{"formula": "one Re atom on a free-standing trigonal-prismatic (1H) TaS2 monolayer missing one S atom from its upper face", "xc": "r2SCAN+rVV10 on rev-vdW-DF2 geometries", "remark": "not checked against measurements; noisy, as this method makes the sheet falsely magnetic", "crossing barrier from the upper face to the lower face, with the landed adatom as initial state [eV]": 2.24, "through-layer migration barrier for an atom landing on the lower face, relative to its landing site [eV]": 2.43}
{"formula": "single Sc atom on freestanding 1T-PtSe2 monolayer with one Se vacancy in the top Se layer", "xc": "HSE06+rVV10 on r2SCAN+rVV10 geometries", "remark": "not checked against measurements; from below, a trap on the path costs more to leave; leaving the opening costs more", "crossing barrier from the upper face to the lower face, with the landed adatom as initial state [eV]": 1.25, "through-layer migration barrier for an atom landing on the lower face, relative to its landing site [eV]": 0.15}
{"formula": "one K atom on free-standing graphene with a divacancy whose 4 rim atoms are replaced by N", "xc": "r2SCAN+rVV10", "remark": "not checked against measurements", "permeation barrier across the sheet, referenced to the landing site [eV]": 4.33}
{"formula": "single rhodium adatom on suspended monolayer GaS without defects", "xc": "rev-vdW-DF2 on r2SCAN+rVV10 geometries", "remark": "not checked against measurements; may not be converged; a trap on the path costs more to leave", "permeation barrier across the sheet, referenced to the landing site [eV]": 0.14}
{"formula": "one Cu atom on free-standing monolayer h-BN with a six-atom hole (one ring)", "xc": "r2SCAN+rVV10", "remark": "not checked against measurements; the atom falls into the opening, which then holds it; leaving the opening costs more", "permeation barrier across the sheet, referenced to the landing site [eV]": 0.00}
{"formula": "one Au atom on suspended graphene with a V2 defect whose 4 dangling-bond atoms are exchanged alternately for N and O", "xc": "r2SCAN+rVV10", "remark": "not checked against measurements", "permeation barrier across the sheet, referenced to the landing site [eV]": 0.88}